film of amorphous Sc0.8Zr0.2O1.6 on ML WSe2 / r2SCAN meta-GGA (remark: a learned potential made the glass; this method failed its lab check) / insulator density 4.080 g/cm^3 / ion-clamped dielectric constant of the insulator 4.300
rhombohedral Cs3Tl3HgBr8 in R-3m / r2SCAN+rVV10 / mercury electric field gradient (Vzz) -1.50 ×10²¹ V/m² / EFG asymmetry parameter η at the Hg site 0.00 / absolute value of the nuclear quadrupole coupling constant of mercury 14.1 MHz / position of the highest-frequency peak in the mercury NQR spectrum 7.03 MHz